DFT results

At the r2SCAN meta-GGA level, the Cr-Co compound CrCo5 (space group P4/mmm, #123) shows a N(E) within ~0.2 eV of EF of 0.836 states/eV per atom, a spin polarization around the Fermi energy of -36.17 % and a largest local magnetic moment (spin contribution) of 1.967 μ_B.
According to rVV10, the Nb-Mn-Fe compound NbMn2Fe (space group P4/mmm, #123) has a N(E) within ~0.2 eV of EF of 1.187 states/eV per atom, an avg. Fermi velocity vF of 2.420 10⁵ m/s, a spin polarization around the Fermi energy of 44.61 %, an arithmetic mean of the Voigt and Reuss shear moduli of 75.11 GPa, a VRH Young's modulus of 200.7 GPa and a single-crystal elastic constant C11 of 283.4 GPa.
At the r2SCAN meta-GGA level, Mn2FePtPd2 (space group P4mm) (on the lattice of Mn2FePtNi2) shows a N(E) within ~0.2 eV of EF of 0.354 states/eV per atom, a spin polarization around the Fermi energy of -39.58 % and a largest local magnetic moment (spin contribution) of 3.954 μ_B.
According to SOGGA, ZrSeTe (space group C2/m, #12) (-1.6% uniaxial strain along [010]) has a N(E) within ~0.2 eV of EF of 0.184 states/eV per atom.
According to vdW-DF-cx, the Ir-Sn compound Ir7Sn (space group Fm-3m, #225) has a N(E) within ~0.2 eV of EF of 0.830 states/eV per atom.
At the optB88-vdW level, the Au-Al compound Au5Al (space group P4/mmm, #123) (+1.6% biaxial strain in the (001) plane) shows a N(E) within ~0.2 eV of EF of 0.330 states/eV per atom and an average in-plane normal stress (+ tensile, − compressive) of 1.493 GPa.
According to r2SCAN-L, HfZrSnTe6 (space group P3m1) has a N(E) within ~0.2 eV of EF of 0.218 states/eV per atom.
According to BEEF-vdW, the Co-Ni compound Co4Ni (space group Immm, #71) (+0.8% biaxial strain in the (100) plane) has a N(E) within ~0.2 eV of EF of 1.175 states/eV per atom, a spin polarization around the Fermi energy of -75.64 %, a largest local magnetic moment (spin contribution) of 1.730 μ_B, a strain-induced change in total energy of 1.624 meV per atom and an average in-plane normal stress (+ tensile, − compressive) of 2.989 GPa.